monoclinic TaPt3 (P21/m), (10-1) facet | r2SCAN | surface energy: 2.10 J/m2
ScHfRe3Al (P63mc), (10-13) surface | PBEsol | surface energy: 2.72 J/m2
rhombohedral Ca3TbAu2As4 (R-3m), (0001) facet | r2SCAN | surface energy: 0.98 J/m2
tetragonal V5NiRh2 (P-4m2), (201) facet | r2SCAN | surface energy: 2.66 J/m2
cubic Mn2TiSi (Fm-3m), (110) facet | r2SCAN | surface energy: 2.05 J/m2
Nb2CoOsSn2 (I-42d), (001) surface, no spin | PBEsol | surface energy: 2.03 J/m2
monoclinic Zr2GeSeS4 (P21/m), (100) facet | r2SCAN | surface energy: 0.04 J/m2
cubic KRu4Sb12 (Im-3), (310) facet | r2SCAN | surface energy: 0.83 J/m2
monoclinic Tl3LuIn2Se6 (C2/m), (001) facet | r2SCAN+rVV10 | surface energy: 0.32 J/m2
orthorhombic Zr4GeN2 (Cmcm), (130) facet | r2SCAN | surface energy: 1.51 J/m2
monoclinic Cu2ZnSiTe4 (Pc), (010) facet | r2SCAN | surface energy: 0.25 J/m2
Cr3Mo2O12 (Pbcn), (001) surface | r2SCAN | surface energy: 0.72 J/m2
cubic Al4Sb3As (P-43m), (100) facet | r2SCAN+rVV10 | surface energy: 1.02 J/m2
monoclinic CaLaAlTiO6 (Pc), (001) facet | r2SCAN | surface energy: 1.48 J/m2
orthorhombic Mo2NiPt (Pmma), (001) facet, without spin polarization | r2SCAN | surface energy: 2.30 J/m2
cubic LiMgAs (F-43m), (110) facet | r2SCAN | surface energy: 0.75 J/m2
rhombohedral Ho3Pt2 (R-3), (11-20) facet | r2SCAN | surface energy: 1.13 J/m2
triclinic SrCaYBiO6 (P-1), (11-2) facet | r2SCAN | surface energy: 1.23 J/m2
orthorhombic V4Mo3Tc (Pmmm), (012) facet | r2SCAN | surface energy: 2.90 J/m2
SmRu2Si2 (Pnma), (113) surface | r2SCAN | surface energy: 1.78 J/m2
monoclinic Y2I2Cl (C2/m), (001) facet | r2SCAN+rVV10 | surface energy: 0.11 J/m2
tetragonal Fe3Ni5Si (P4/mmm), (001) facet | r2SCAN | surface energy: 2.20 J/m2
rhombohedral Ti13Sn8N7 (R3m), (0001) facet | r2SCAN | surface energy: 0.36 J/m2
orthorhombic Ir4SnSb3 (Pmmn), (112) facet | r2SCAN | surface energy: 1.11 J/m2